LDA run on TaPtCu4 (F-43m) finished: mean density of states in a window of roughly ±0.2 eV centred on E_F = 0.532 states/eV per atom
rVV10 run on CaMgAsCl (R-3m) finished: calculated smallest direct gap = 2.160 eV